| formula | space group | theory | result |
|---|---|---|---|
| tetragonal Y₁₂Al₇P | I4/mcm | DFT-r2SCAN | volume 25.9 Å³ per atom |
| monoclinic MoPd₆Pt₂ | C2/m | DFT-r2SCAN | reflectance (450 nm) 72 %; reflectance (550 nm) 73 %; reflectance (633 nm) 73 %; reflectance (650 nm) 73 % |
| monoclinic Ca₂ZrTiN₄ | P2/m | DFT-r2SCAN | mean Bader basin volume (Ca) 11.3 Å³; mean Bader basin volume (Zr) 10.6 Å³; mean Bader basin volume (Ti) 8.0 Å³; mean Bader basin volume (N) 14.5 Å³ |
| tetragonal LaGaGe₂ | P4/mmm | DFT-r2SCAN | energy of formation -0.44 eV per atom |
| monoclinic Sc₄RuSb | P2₁/m | DFT-r2SCAN | mean Bader charge (Sc) 1.22 e; mean Bader charge (Ru) -2.83 e; mean Bader charge (Sb) -2.06 e |
| tetragonal MnNi₇As₂Te₂ | I4/mmm | DFT-r2SCAN | site moments (Mn) 3.65 μB; site moments (As) -0.03 μB |
| tetragonal Mg₆ZnIn₂ | P4₂/mnm | DFT-r2SCAN | plasma frequency 6.58 eV; rms Fermi velocity 9.48 ×10⁵ m/s; resistivity times mean free path 11.5 ×10⁻¹⁶ Ω m²; lowest plasma frequency 6.50 eV; highest plasma frequency 6.73 eV; resistivity times mean free path along best axis 11.3 ×10⁻¹⁶ Ω m² |
| La4PtAsTe2 | P2/m | r²SCAN+rVV10 | resistivity times mean free path along worst axis 45.2 ×10⁻¹⁶ Ω m² |